DFT results

Task: estimate the RPBE//rev-vdW-DF2 result for the reaction Mo((CH3)3CN)2Cl2* → Mo((CH3)3CN)Cl2* + (CH3)3CN* on Mo(110) precovered with 24.0 B per nm² (1.75 nm² cell) (remark: an adsorbed state may be short-lived; the barrier may be far too high, as the path may not begin at the reactant's lowest pose; the search may have missed a lower arrangement of the layer).
Answer: transition-state energy relative to the adsorbed reactant 1.04 eV

Q: What does r²SCAN+rVV10//rev-vdW-DF2 give for RhH(PF3)4(a) → RhH(PF3)3(a) + PF3(a) on hydrogen-precovered rhodium (111) at 7.6 H nm⁻² (surface cell area 1.57 nm²) (remark: the same calculation in rev-vdW-DF2 missed its lab check on clean surfaces' barriers; the slab's lower magnetic state isn't used)?
A: The transition-state energy relative to the adsorbed reactant is 0.01 eV and the transition-state energy referenced to the vapour-phase reactant is -2.50 eV.

Task: estimate the RPBE//rev-vdW-DF2 result for the reaction Si2H6* → 2 SiH3* on Ir(111) precovered with 2.5 Me-amd per nm² (1.61 nm² cell, Me-amd: N,N'-dimethylacetamidinate) (remark: it may split as it lands; the path may rise further; only an estimate, as no saddle converged; the reactant is unbound in this method, so this means little).
Answer: transition-state energy relative to the adsorbed reactant 1.27 eV